DFT results

a free-standing (100) film of 6 cation layers cut from cubic (fluorite, Fm-3m) CeO2, with 1 × (O replaced by 2 F) on each face per 29 Å² cell by HSE06 on r²SCAN+rVV10 geometries (remark: this method missed its lab check; the k-mesh can miss a band edge) → IP (bulk VBM, average of both sides) 8.68 eV
a free-standing (100) film of 6 cation layers cut from non-polar orthorhombic (Pbcn) Hf0.5Zr0.5O2, indexed on a 4.9 × 5.7 × 5.2 Å cell, Hf and Zr in alternate planes, with 1 × (O replaced by 2 F) on each face per 30 Å² cell by HSE06 on r²SCAN+rVV10 geometries (remark: not checked against measurements; the k-mesh can miss a band edge) → mean IE of the two faces 9.40 eV, EA (average of both surfaces) 3.23 eV, theoretical band gap E$_{g}$ (counting any surface states) 6.17 eV
free-standing β-Ga$_{2}$O$_{3}$ (100) slab (C2/m phase) with 6 cation layers, Miller indices w.r.t. a = 12.2, b = 3.0, c = 5.8 Å, 2 by 1 supercell, clean, 1 Sc_Ga per 35 Å², dopants in the middle of the film by r²SCAN+rVV10 (remark: not checked against measurements; the k-mesh can miss a band edge) → higher of the two faces' vacuum levels minus the valence band edge energy 7.35 eV, ionisation energy on the lower-vacuum-level side 7.19 eV, electron affinity of the surface with the higher vacuum level 4.50 eV, lower-vacuum-level-side electron affinity 4.34 eV, theoretical band gap E$_{g}$ (counting any surface states) 2.85 eV
unsupported orthorhombic GeO$_{2}$(110) film (α-PbO$_{2}$ type, Pbcn, 8 cation layers), Miller indices referred to a 4.3 × 5.3 × 4.8 Å cell, clean surface by one-shot HSE06 on r²SCAN+rVV10 orbitals and geometries (remark: this method missed its lab check; the k-mesh can miss a band edge) → IP (bulk VBM, average of both sides) 9.15 eV
a free-standing (0001) film of 4 cation layers cut from hexagonal (P-3m1) La2O3, indexed on a 3.9 × 3.9 × 6.1 Å cell, 2×2 cell, with 3 × (O replaced by 2 F) on each face per 53 Å² cell by one-shot HSE06 on r²SCAN+rVV10 orbitals and geometries (remark: not checked against measurements; the film left that phase as it relaxed, and what it became depends on the search; the phase may yet survive in DFT; the k-mesh can miss a band edge) → mean IE of the two faces 6.77 eV, EA (average of both surfaces) 0.82 eV, theoretical band gap E$_{g}$ (counting any surface states) 5.95 eV
free-standing wurtzite (P6_3mc) ZnO(10-10) slab with 6 cation layers, 2×1 cell, bare, 1 Be_Zn per 34 Å² cell, dopants in the middle layers by one-shot HSE06 on r²SCAN+rVV10 orbitals and geometries (remark: not checked against measurements; the k-mesh can miss a band edge) → higher of the two faces' vacuum levels minus the valence band edge energy 7.06 eV, ionisation energy on the lower-vacuum-level side 6.97 eV, electron affinity of the surface with the higher vacuum level 4.53 eV, lower-vacuum-level-side electron affinity 4.44 eV, theoretical band gap E$_{g}$ (counting any surface states) 2.53 eV
a free-standing (100) film of 6 cation layers cut from antipolar orthorhombic (Pbca) HfO2, indexed on a 10.0 × 5.2 × 5.0 Å cell, with 2 NH3 taken up on each face per 26 Å² cell by HSE06 on r²SCAN+rVV10 geometries (remark: this method missed its lab check; sensitive to the arrangement of H; the k-mesh can miss a band edge) → IP (bulk VBM, average of both sides) 5.30 eV
free-standing (110)-cut membrane of rutile-structured TiO$_{2}$ (P42/mnm) comprising 6 cationic layers, 2×1 cell, bare faces, 2 scandium in place of titanium and 1 oxygen vacancy per 38 Å² cell, dopants in the middle layers by r²SCAN+rVV10 (remark: not checked against measurements; the k-mesh can miss a band edge) → higher of the two faces' vacuum levels minus the valence band edge energy 7.55 eV, ionisation energy on the lower-vacuum-level side 7.44 eV, electron affinity of the surface with the higher vacuum level 5.42 eV, lower-vacuum-level-side electron affinity 5.31 eV, theoretical band gap E$_{g}$ (counting any surface states) 2.13 eV
unsupported 6-cation-layer ZrO$_{2}$ (001) slab cleaved from the antipolar Pbca phase, planes indexed in a 10.1 × 5.3 × 5.1 Å lattice, bare surfaces, 2 lanthanum replacing zirconium and 1 oxygen vacancy per 53 Å² cell, dopants in the middle of the film by r²SCAN+rVV10 (remark: not checked against measurements; the doped film is only metastable; the k-mesh can miss a band edge) → higher of the two faces' vacuum levels minus the valence band edge energy 7.03 eV, ionisation energy on the lower-vacuum-level side 6.54 eV, electron affinity of the surface with the higher vacuum level 3.39 eV, lower-vacuum-level-side electron affinity 2.90 eV, theoretical band gap E$_{g}$ (counting any surface states) 3.64 eV
a free-standing (0001) film of 6 cation layers cut from hexagonal (P-3m1) La2O3, indexed on a 3.9 × 3.9 × 6.1 Å cell, 2×2 cell, bare, doped with 2 Sr for La and 1 O vacancy per 53 Å² cell, dopants in the outermost cation layer by one-shot HSE06 on r²SCAN+rVV10 orbitals and geometries (remark: not checked against measurements; the k-mesh can miss a band edge) → dopant-side surface ionization potential 5.87 eV, ionization energy (IE) on the side opposite the dopants 6.12 eV, surface electron affinity on the side of the slab closer to the dopants 1.90 eV, electron affinity (EA) at the face farther from the dopants 2.15 eV, theoretical band gap E$_{g}$ (counting any surface states) 3.97 eV
substrate-free ZrO$_{2}$ film 6 cation layers thick, cut parallel to the (001) plane of the monoclinic P21/c crystal, 2×1 cell, bare, doped with 2 N for O and 1 O vacancy per 54 Å² cell, dopants in the middle layers by one-shot HSE06 on r²SCAN+rVV10 orbitals and geometries (remark: not checked against measurements; the doped film is only metastable; the k-mesh can miss a band edge) → higher of the two faces' vacuum levels minus the valence band edge energy 8.33 eV, ionisation energy on the lower-vacuum-level side 8.18 eV, electron affinity of the surface with the higher vacuum level 3.85 eV, lower-vacuum-level-side electron affinity 3.70 eV, theoretical band gap E$_{g}$ (counting any surface states) 4.48 eV
a free-standing (100) film of 6 cation layers cut from polar orthorhombic (Pca21) ZrO2, polar axis c, 1×2 cell, bare, doped with 1 Ce for Zr per 51 Å² cell, dopants in the middle layers by r²SCAN+rVV10 (remark: not checked against measurements; the doped film is only metastable; the k-mesh can miss a band edge) → higher of the two faces' vacuum levels minus the valence band edge energy 7.58 eV, ionisation energy on the lower-vacuum-level side 7.52 eV, electron affinity of the surface with the higher vacuum level 5.50 eV, lower-vacuum-level-side electron affinity 5.44 eV, theoretical band gap E$_{g}$ (counting any surface states) 2.07 eV
a free-standing (101) film of 6 cation layers cut from anatase (I41/amd) TiO2, 2×1 cell, bare, doped with 1 Zr for Ti per 39 Å² cell, dopants in the second cation layer by r²SCAN+rVV10 (remark: not checked against measurements; the k-mesh can miss a band edge) → dopant-side surface ionization potential 7.77 eV, ionization energy (IE) on the side opposite the dopants 7.69 eV, surface electron affinity on the side of the slab closer to the dopants 5.13 eV, electron affinity (EA) at the face farther from the dopants 5.05 eV, theoretical band gap E$_{g}$ (counting any surface states) 2.64 eV
unsupported (0001) film of hexagonal (P-3m1) La$_{2}$O$_{3}$, 6 cation layers thick, Miller indices w.r.t. a = 3.9, b = 3.9, c = 6.1 Å, 2 by 2 supercell, clean, 1 Y_La per 53 Å², dopants in the middle of the film by one-shot HSE06 on r²SCAN+rVV10 orbitals and geometries (remark: not checked against measurements; the k-mesh can miss a band edge) → higher of the two faces' vacuum levels minus the valence band edge energy 6.45 eV, ionisation energy on the lower-vacuum-level side 6.33 eV, electron affinity of the surface with the higher vacuum level 1.05 eV, lower-vacuum-level-side electron affinity 0.93 eV, theoretical band gap E$_{g}$ (counting any surface states) 5.40 eV
a free-standing (001) film of 6 cation layers cut from polar orthorhombic (Pca21) Hf0.5Zr0.5O2, polar axis c, Hf and Zr in alternate planes, 1×2 cell, with 2 × (OH⁻ added on the positive face and H⁺ added on the negative face), doped with 1 Be for Hf and 1 O vacancy per 53 Å² cell, dopants in the outermost cation layer at the polarization's negative face by one-shot HSE06 on r²SCAN+rVV10 orbitals and geometries (remark: not checked against measurements; includes a lasting rearrangement of the host; sensitive to the arrangement of H; the k-mesh can miss a band edge) → ionisation energy E$_{I}$ on the P+ side 7.54 eV, IE of the P⁻ face 6.88 eV, EA of the positively polarized surface 2.19 eV, EA (negative polar face) 1.53 eV, theoretical band gap E$_{g}$ (counting any surface states) 5.35 eV
isolated slab with 6 metal-atom layers built from bulk ferroelectric Pca21 HfO$_{2}$ in the (111) orientation, polar axis c, with 1 × (OH⁻ added on the positive face and H⁺ added on the negative face), doped with 1 Ti for Hf per 45 Å² cell, dopants in the outermost cation layer at the polarization's positive face by r²SCAN+rVV10 (remark: not checked against measurements; sensitive to the arrangement of H; the k-mesh can miss a band edge) → ionisation energy E$_{I}$ on the P+ side 6.59 eV, IE of the P⁻ face 6.01 eV, EA of the positively polarized surface 3.38 eV, EA (negative polar face) 2.80 eV, theoretical band gap E$_{g}$ (counting any surface states) 3.21 eV
isolated slab with 6 metal-atom layers built from bulk ferroelectric Pca21 HfO$_{2}$ in the (010) orientation, polar axis c, 2×1 cell, bare, doped with 1 Al for Hf and 1 interstitial H per 53 Å² cell, dopants in the second cation layer at the face with the higher vacuum level before doping by r²SCAN+rVV10 (remark: not checked against measurements; the k-mesh can miss a band edge) → ionisation potential at the surface with the higher vacuum level before doping 7.77 eV, vacuum level minus VBM at the face whose vacuum level was lower before doping 8.09 eV, electron affinity on the side that had the higher vacuum level in the undoped film 3.64 eV, electron affinity at the face with the lower pre-doping vacuum level 3.96 eV, theoretical band gap E$_{g}$ (counting any surface states) 4.13 eV
a free-standing (10-10) film of 10 cation layers cut from α (corundum, R-3c) Ga2O3, indexed on a 5.0 × 5.0 × 13.4 Å cell, bare by one-shot HSE06 on r²SCAN+rVV10 orbitals and geometries (remark: this method missed its lab check; the k-mesh can miss a band edge) → IP (bulk VBM, average of both sides) 8.58 eV
a free-standing (010) film of 10 cation layers cut from θ (C2/m) Al2O3, indexed on a 11.8 × 2.9 × 5.6 Å cell, with 3 HF taken up on each face per 64 Å² cell by r²SCAN+rVV10 (remark: not checked against measurements; sensitive to the arrangement of H; the k-mesh can miss a band edge) → mean IE of the two faces 8.28 eV, EA (average of both surfaces) 3.04 eV, theoretical band gap E$_{g}$ (counting any surface states) 5.24 eV
substrate-free HfO$_{2}$ film 6 cation layers thick, cut parallel to the (-111) plane of the monoclinic P21/c crystal, yttrium doping in the outermost cation plane, 2 Y in place of Hf plus 1 O vacancy per 44 Å², bare surfaces by r²SCAN+rVV10 (remark: not checked against measurements; the k-mesh can miss a band edge) → dopant-side surface ionization potential 5.71 eV, ionization energy (IE) on the side opposite the dopants 6.84 eV, surface electron affinity on the side of the slab closer to the dopants 1.71 eV, electron affinity (EA) at the face farther from the dopants 2.84 eV, theoretical band gap E$_{g}$ (counting any surface states) 4.00 eV
a free-standing (0001) film of 6 cation layers cut from wurtzite (P63mc) AlN, 2×2 cell, with 1 × (F⁻ added on the positive face and H⁺ added on the negative face) per 33 Å² cell, faces named by its polarization as cut by HSE06 on r²SCAN+rVV10 geometries (remark: not checked against measurements; the film left that phase as it relaxed, and what it became depends on the search; sensitive to the arrangement of H; the k-mesh can miss a band edge) → ionisation energy E$_{I}$ on the P+ side 8.31 eV, IE of the P⁻ face 4.39 eV, EA of the positively polarized surface 5.10 eV, EA (negative polar face) 1.18 eV, theoretical band gap E$_{g}$ (counting any surface states) 3.21 eV
isolated slab with 6 metal-atom layers built from bulk ferroelectric Pca21 ZrO$_{2}$ in the (010) orientation, polar axis ∥ c, uncapped, 2×1 cell, Zr-site Gd doping in the first subsurface cation plane, 2 Gd and 1 O vacancy per 54 Å² by r²SCAN+rVV10 (remark: not checked against measurements; the doped film is only metastable; the k-mesh can miss a band edge; 4f levels left out) → dopant-side surface ionization potential 7.97 eV, ionization energy (IE) on the side opposite the dopants 7.68 eV, surface electron affinity on the side of the slab closer to the dopants 4.28 eV, electron affinity (EA) at the face farther from the dopants 3.99 eV, theoretical band gap E$_{g}$ (counting any surface states) 3.69 eV
a free-standing (101) film of 6 cation layers cut from anatase (I41/amd) TiO2, 2×1 cell, bare, doped with 2 Y for Ti and 1 O vacancy per 39 Å² cell, dopants in the second cation layer by r²SCAN+rVV10 (remark: not checked against measurements; the k-mesh can miss a band edge) → dopant-side surface ionization potential 7.24 eV, ionization energy (IE) on the side opposite the dopants 7.70 eV, surface electron affinity on the side of the slab closer to the dopants 4.49 eV, electron affinity (EA) at the face farther from the dopants 4.95 eV, theoretical band gap E$_{g}$ (counting any surface states) 2.75 eV
free-standing (101) slab of tetragonal (P42/nmc) ZrO$_{2}$ with 6 cation layers, planes indexed in a 3.6 × 3.6 × 5.2 Å lattice, bare surfaces, 1 magnesium replacing zirconium and 1 oxygen vacancy per 45 Å² cell, dopants in the middle of the film by r²SCAN+rVV10 (remark: not checked against measurements; the doped film is only metastable; the k-mesh can miss a band edge) → higher of the two faces' vacuum levels minus the valence band edge energy 7.16 eV, ionisation energy on the lower-vacuum-level side 6.81 eV, electron affinity of the surface with the higher vacuum level 2.95 eV, lower-vacuum-level-side electron affinity 2.60 eV, theoretical band gap E$_{g}$ (counting any surface states) 4.21 eV